Calculated properties

Formula; Case; Method; Remark; Ionization potential (IP) [eV]
ZrSSe; sheet; PBE; doubtful; 5.83
MoSeTe; 2D form, +0.5% equibiaxial in-plane strain; LAK; doubtful; 5.73
HfS2; sheet; optB88-vdW; -; 6.58
Bi2SeTe2; 2D form; PBEsol; doubtful; 5.85
Sb3InSe2Te4; 2D form, ε_yy = +1.5%, other strain components zero, y in-plane and ⊥ shortest lattice vector; HSE06@PBE; doubtful; 5.20
Ga2SbPSe6; sheet; revPBE; doubtful; 5.12
SnGePCl; 2D form, +0.75% equibiaxial in-plane strain; PBEsol; -; 5.59
HfSe2; sheet; PBE; -; 5.58
GeBiSbTe4; 2D form, +3% equibiaxial in-plane strain; PBE0@PBE; doubtful; 5.39
BiSbSe3; sheet; PBE0@PBE; doubtful; 6.40
vanadium diselenide (VSe2); 2D form, +2% equibiaxial in-plane strain; PBEsol; -; 5.60
bismuth telluride (Bi2Te3); 2D form; HSE06; -; 5.80